Simulation summary

BaMg5P4 in #164 by optB88-vdW -> elastic-constant Debye temperature TD 402.4 K
Ta2TiCo9 in #164, under biaxial strain of +3% in the (0001) plane, other dimensions fixed by hybrid DFT (HSE06) -> theoretical bandgap 0.00 eV
In3BPSb3 in R3m by DFT (PBEsol) -> theoretical bandgap 0.00 eV
Cd4SnSiO8 in #216 by DFT (PBEsol) (remark: doubtful) -> hole effective mass (harmonic mean over directions) 1.275 m0
SrMg2N2 in #164, +1.5% uniaxial strain parallel to [1-100] by PET-OMat-S (machine-learned potential) -> average volume per atom 14.8 Å3/atom
Cs2RbAuC4N4 in Cc by AM05 (remark: doubtful: it includes the strain energy of another functional's geometry) -> Cs3AuC4N4–Rb3AuC4N4 mixing energy (R3c endmembers as reference) 0.762 meV/atom
Rb2BaThS4 in #10 by DFT (r2SCAN) (remark: without LO-TO splitting) -> maximum zone-center phonon frequency (no LO-TO splitting) 278 1/cm
MoCu5 in #65 by EAM (force field) (remark: doubtful: it relaxed to a cell whose proportions differ from the given one's by over 8%) -> VRH shear modulus G 35.07 GPa, VRH Young's modulus 96.72 GPa, Poisson's ratio (Voigt–Reuss–Hill average) 0.379, polycrystalline P-wave velocity 4.589 km/s, transverse sound velocity vt of the polycrystalline aggregate 2.025 km/s, elastic-constant Debye temperature TD 286.6 K